{"formula": "Mg2CdZnO4", "sg": "Cm", "case": "+1% biaxial strain in the (001) plane", "xc": "MACE-MPA-0+D3(BJ) (machine-learned potential)", "V/N [Å³/atom]": 13}
{"formula": "TaZnGaSi", "sg": "I-4m2, #119", "xc": "HISS", "V/N [Å³/atom]": 15}